Simulation summary

## amorphous In2O3, O atom (neighbours In at 2.08 Å (which has 5 O), In at 2.11 Å (5 O), In at 2.24 Å (6 O), In at 2.29 Å (7 O); 2.52 Å from the defect) at interstitial H (charge -1; as H on metal; nearest metals In at 1.9 Å, In at 2.0 Å, In at 2.8 Å, In at 2.8 Å and In at 3.3 Å)
LAK ΔSCF on r2SCAN geometries results
remark: not checked against measurements; a learned potential made the glass; usually not the lowest form at this charge; without the cell's charged background, about 0.2 eV higher per unit of positive charge
XPS chemical shift ΔEb of the O 1s level relative to its mean in the defect-free film: -0.50 eV

## TaN(001)/a-SiO2/TaN(001) stack with 4.0 extra O atoms per nm², O atom (bonded to 2 Si at 1.64 to 1.66 Å with an angle of 134°; 5.3 Å into the amorphous SiO2 from the electrode's outer plane) in a stack
LAK ΔSCF on r2SCAN geometries results
remark: atoms' shifts narrowly missed their lab check; one small model of the interface; the shift's zero is unsure by a few tenths of an eV
O 1s binding energy shift relative to the average in amorphous SiO2 at 3 to 5.5 Å from the metal: -0.02 eV

## amorphous Al2O3 on an amorphous InGa3Zn2O8 substrate, O atom (bonded to 2 Ga at 1.84 to 1.88 Å and 1 Zn at 1.98 Å; 3.9 Å into the amorphous InGa3Zn2O8 from the interface) in a stack
PBEsol ΔSCF on HSE06 geometries results
remark: atoms' shifts narrowly missed their lab check; one small model of the interface
O 1s CLS vs. mean BE inside a-InGa3Zn2O8: 0.03 eV
initial-state ΔBE(O 1s) vs. mean line in the a-InGa3Zn2O8 interior: -0.13 eV
final-state screening component of the O 1s XPS shift from the mean line in the bulk-like region of the amorphous InGa3Zn2O8: 0.16 eV

## m-HfO2, F in an interstitial position, charge -1, atom: O with 3 Hf at 2.06 to 2.11 Å, 1 F at 2.25 Å and 2 O at 2.47 to 2.64 Å, 2.2 Å from the defect
r2SCAN ΔSCF results
remark: such values missed their lab check
O 1s binding energy shift with respect to the corresponding site in the pristine bulk: -0.61 eV
O 1s core-level binding energy shift relative to the average over O sites in the perfect crystal: -0.85 eV
initial-state contribution to the O 1s core-level shift relative to the same site in the perfect crystal: -0.59 eV
final-state relaxation contribution to the O 1s BE shift from the perfect-lattice value at the same site: -0.02 eV

## Si(001)/SiO2/HfO2 structure with aluminum incorporated in the gate dielectric, O atom (bonded to 2 Si at 1.60 to 1.67 Å with an angle of 137°; 3.2 Å from the defect's centre; 1.0 Å into the amorphous SiO2 from the Si/SiO2 interface at the channel's lower face) at a Si dangling bond (backed by three Si) (charge -1; 0.4 Å into the Si from the Si/SiO2 interface at the channel's lower face) in a stack
HSE06 ΔSCF results
remark: atoms' shifts narrowly missed their lab check; one small model of the interface
shift in the oxygen 1s binding energy from its average in the interior of the amorphous SiO2 on the channel's upper face in the structure without the defect: -1.15 eV

## clean RuAl(110) surface, O atom (bonded to H and Si, and to Ru of the surface) of intact adsorbed SiMe3(OH), at a coverage of 1.00/nm²
RPBE ΔSCF on r2SCAN+rVV10 geometries results
remark: not checked against measurements
core-level O 1s binding-energy shift (relative to O bonded to H and Si in gaseous SiMe3(OH), after adding the adsorbate-free surface's work function): -0.84 eV

## bare InP(110), O atom (bonded to C, and to In of the surface) of intact adsorbed acetic acid, coverage 0.68 per nm²
r2SCAN ΔSCF on r2SCAN+rVV10 geometries results
remark: not checked against measurements; less sure, as electrons probably drifted into a level that the hole pulls down
O 1s BE shift (reference: O attached to C in AcOH vapor): -0.59 eV
core-hole screening part of the O 1s CLS relative to O bonded to C in an isolated AcOH molecule: -2.20 eV

## cation-terminated In0.5Ga0.5As(001)/Al2O3 heterostructure, O atom (bonded to 3 Al at 1.76 to 1.90 Å; 4.1 Å from the defect's centre; 2.8 Å into the amorphous Al2O3 from the interface) at an O vacancy (charge 0; 5.8 Å into the amorphous Al2O3 from the interface) in a stack
r2SCAN ΔSCF on HSE06 geometries results
remark: atoms' shifts narrowly missed their lab check; one small model of the interface; the alloy is an ordered stand-in
ΔBE(O 1s) vs. the interior mean of defect-free amorphous Al2O3: -0.62 eV

## a-Si3N4 surface at coverages of 4.3 nm⁻² for NH2 and 4.3 nm⁻² for NH, O atom (bonded to Ru; accepting 2 H bonds from N) of intact adsorbed RuO4, at a coverage of 0.86/nm²
PBEsol ΔSCF on r2SCAN+rVV10 geometries results
remark: not checked against measurements; one small patch, and a learned potential made the glass; the surface is metastable, as it has a lower form; a bond of the surface opens; less sure, as electrons probably drifted into a level that the hole pulls down
O 1s BE shift (reference: O attached to Ru in RuO4 vapor): -4.91 eV

## amorphous In-Ga-O with In:Ga = 3:1, O atom (neighbours Ga at 1.86 Å (which has 4 O), Ga at 1.88 Å (4 O), In at 2.43 Å (6 O)), defect-free, melt-quenched sample 2
r2SCAN ΔSCF results
remark: not checked against measurements; a learned potential made the glass
XPS chemical shift ΔEb of the O 1s level relative to its mean in the defect-free film: 0.27 eV

## amorphous SiO2 bearing 4.1 OH groups per square nanometer, O atom (in CH2O; bonded to C, and to Si of the surface) of reacted HCHO (inserted into a surface Si-O bond), at a coverage of 0.69/nm²
PBEsol ΔSCF on r2SCAN+rVV10 geometries results
remark: not checked against measurements; one small patch, and a learned potential made the glass; the surface is metastable, as it has a lower form; other products may be lower
O 1s BE shift (reference: O attached to C in HCHO vapor): -1.12 eV

## Hf0.5Zr0.5O2/SiO2 (IL)/Si(001), mean line of the regular O atoms inside the amorphous Hf0.5Zr0.5O2 in a stack
HSE06 ΔSCF results
remark: one small model of the interface; includes this model's interface dipole
O 1s core-level shift relative to the mean binding energy inside the amorphous SiO2 on the channel's top face: -1.46 eV

## amorphous In-Ga-Zn oxide (In:Ga:Zn = 4:1:1), O atom (neighbours Ga at 1.87 Å (which has 5 O), In at 2.10 Å (6 O), In at 2.10 Å (5 O); 2.39 Å from the defect) at an O vacancy (charge +2; the missing O was bonded to 3 In and 1 Zn; nearest metals In at 2.4 Å, In at 2.4 Å, In at 2.5 Å, Zn at 2.5 Å and Zn at 3.2 Å)
HSE06 ΔSCF on r2SCAN geometries results
remark: not checked against measurements; a learned potential made the glass; without the cell's charged background, about 0.2 eV higher per unit of positive charge
XPS chemical shift ΔEb of the O 1s level relative to its mean in the defect-free film: 0.63 eV

## amorphous indium gallium zinc oxide with an atomic ratio of In:Ga:Zn = 3:1:2, O atom (neighbours Zn at 1.88 Å (which has 4 O), Zn at 1.91 Å (4 O), In at 2.14 Å (6 O)), defect-free, melt-quenched sample 2
HSE06 ΔSCF on r2SCAN geometries results
remark: not checked against measurements; a learned potential made the glass
XPS chemical shift ΔEb of the O 1s level relative to its mean in the defect-free film: -0.24 eV

## junction of amorphous HfO2 and amorphous SiO2 between TiN(001) slabs with its oxygen content raised by 1.7 atoms per square nanometer, O atom (bonded to 1 Si at 1.65 Å and 2 Hf at 2.12 to 2.35 Å; bonded to the added Si; 4.4 Å into the amorphous HfO2 from the electrode's outer plane) at Si on Hf's site (3.4 Å into the amorphous HfO2 from the electrode's outer plane) in a stack
PBEsol ΔSCF on r2SCAN geometries results
remark: atoms' shifts narrowly missed their lab check; one small model of the interface; includes a wider rearrangement of the stack
O 1s BE shift vs. the same atom without the defect: 1.01 eV
initial-state contribution to the O 1s core-level shift relative to the same atom without the defect: 0.53 eV
final-state relaxation contribution to the O 1s BE shift vs. the same atom with no defect: 0.48 eV

## amorphous InGaZnO4 of low density (5.24 g/cm³), O atom (of a hydroxyl; neighbours Zn at 2.03 Å (which has 5 O), In at 2.14 Å (3 O); H at 0.977 Å; 0.98 Å from the defect) at interstitial H (charge -1; as a hydroxyl; nearest metals Zn at 2.5 Å, Ga at 2.5 Å, In at 2.6 Å, In at 2.7 Å and Zn at 3.0 Å)
r2SCAN ΔSCF results
remark: a learned potential made the glass; metals trap two of the electrons, and in HSE06 such forms are almost never as stable as charge +1; includes a lasting rearrangement of the glass; without the cell's charged background, about 0.2 eV higher per unit of positive charge
XPS chemical shift ΔEb of the O 1s level relative to its mean in the defect-free film: 0.78 eV

## 4H-SiC, pair made of an O-for-C substitution and an O-for-C substitution, 4H polytype, charge +2, on the C site with 4 Si at 1.88 to 1.90 Å, atom: O with 3 Si at 1.85 to 1.86 Å, part of the defect
HSE06 ΔSCF on r2SCAN geometries results
remark: such values missed their lab check
O 1s BE shift referenced to the oxygen-on-carbon defect with charge +2: -0.39 eV

## amorphous indium gallium zinc oxide with an atomic ratio of In:Ga:Zn = 2:1:2, O atom (neighbours Zn at 1.95 Å (which has 3 O), Zn at 1.99 Å (4 O), In at 2.07 Å (4 O); 2.84 Å from the defect) at an O vacancy holding one H (charge +1; as H on metal; the missing O was bonded to 1 In, 1 Ga and 2 Zn; nearest metals Zn at 2.0 Å, Zn at 2.0 Å, Ga at 2.2 Å, In at 2.9 Å and Zn at 3.1 Å)
LAK ΔSCF on r2SCAN geometries results
remark: not checked against measurements; a learned potential made the glass; includes a lasting rearrangement of the glass; without the cell's charged background, about 0.2 eV higher per unit of positive charge
XPS chemical shift ΔEb of the O 1s level relative to its mean in the defect-free film: 0.32 eV

## amorphous indium gallium zinc oxide with an atomic ratio of In:Ga:Zn = 2:2:1, O atom (neighbours In at 2.15 Å (which has 6 O), In at 2.21 Å (5 O), In at 2.34 Å (5 O), In at 2.40 Å (5 O); 2.6 Å from the defect) at interstitial H (charge -1; as H on metal; nearest metals In at 1.9 Å, In at 2.0 Å, In at 2.2 Å, Zn at 2.9 Å and Ga at 3.2 Å)
HSE06 ΔSCF on r2SCAN geometries results
remark: not checked against measurements; a learned potential made the glass; usually not the lowest form at this charge; without the cell's charged background, about 0.2 eV higher per unit of positive charge
XPS chemical shift ΔEb of the O 1s level relative to its mean in the defect-free film: -0.45 eV

## amorphous Al2O3 on amorphous InGaZnO4, O atom (bonded to 3 Al at 1.77 to 1.97 Å; 4.0 Å into the amorphous Al2O3 from the interface) in a stack
r2SCAN ΔSCF on HSE06 geometries results
remark: atoms' shifts narrowly missed their lab check; one small model of the interface; the band offset between the layers probably has the wrong sign
O 1s CLS vs. mean BE inside a-InGaZnO4: 1.09 eV

## amorphous indium gallium zinc oxide with an atomic ratio of In:Ga:Zn = 1:3:2, O atom (neighbours Ga at 1.82 Å (which has 4 O), Ga at 1.83 Å (4 O), Zn at 2.11 Å (4 O)), defect-free, melt-quenched sample 2
r2SCAN ΔSCF results
remark: not checked against measurements; a learned potential made the glass
XPS chemical shift ΔEb of the O 1s level relative to its mean in the defect-free film: -0.02 eV

## amorphous HfO2 on an amorphous Al2O3 substrate, O atom (bonded to 2 Al at 1.74 to 2.12 Å and 1 Hf at 1.99 Å; 0.5 Å into the amorphous Al2O3 from the interface) in a stack
r2SCAN ΔSCF on HSE06 geometries results
remark: atoms' shifts narrowly missed their lab check; one small model of the interface; the band offset between the layers probably has the wrong sign
O 1s CLS vs. mean BE inside a-HfO2: 0.92 eV

## adsorbate-free Ir(111), O atom (in C4CrO4; bonded to C; O-C 1.17 Å) of reacted Cr(CO)6 (split into C4CrO4 (on Ir) and 2 × CO (on Ir)), at a coverage of 0.98/nm²
PBEsol ΔSCF on r2SCAN+rVV10 geometries results
remark: not checked against measurements; other products may be lower
O 1s XPS chemical shift referenced to O bonded to C in the free Cr(CO)6 molecule after addition of the adsorbate-free surface's work function: -3.42 eV

## O-terminated TiN(111) (1 ML of O on the sites of the next N layer, with H on one third of the O atoms), O atom (bonded to Ti of the surface) of reacted N2O (split into N2 (with no bond to the surface) and O (on Ti)), at a coverage of 1.08/nm²
PBEsol ΔSCF on r2SCAN+rVV10 geometries results
remark: not checked against measurements; an idealized termination; other products may be lower
O 1s XPS chemical shift referenced to O bonded to N in the free N2O molecule after addition of the adsorbate-free surface's work function: -8.97 eV